At the r2SCAN meta-GGA level, a Zn atom (neighbours O at 2.07, 2.08, 2.10 and 2.15 Å; H at 1.65 Å; nearest metal Zn at 2.74 Å; 1.65 Å from the defect) at an O vacancy holding one H (charge 0; as H on metal; the missing O was bonded to 1 In and 3 Zn; nearest metals In at 1.6 Å, Zn at 2.2 Å, Zn at 2.3 Å, Zn at 3.0 Å and In at 3.2 Å) in glassy InGaZnO$_{4}$ (remark: a learned potential made the glass; it may ionize in a larger cell; this form is never the stable one in HSE06) shows a N$_{s}$↑ − N$_{s}$↓ in the atom's PAW sphere of 0.047 electrons, a p component of the local spin magnetization in the PAW sphere of 0.032 electrons and a d-orbital spin population in the atom's PAW sphere of 0.009 electrons.